DFT results

According to r2SCAN, NbTiEuO6 (space group P212121, #19) (remark: the magnetic order is undecided) has a highest magnetic moment on any atom of 5.96 Bohr magnetons, a μ0M of 0.64 T and an energy advantage of parallel spin alignment over the best alternative arrangement of 0.0 meV per magnetic atom.
According to r2SCAN+D4, I6BrCl (space group P1) has a volume of 40 Å^3/atom.
According to r2SCANh, CuCaO2Br (space group I4mm, #107) has a theoretical energy band gap of 0.0 eV.
According to PBE, SiC (space group R-3m) has a total magnetic moment per atom of 0.0 μB/atom.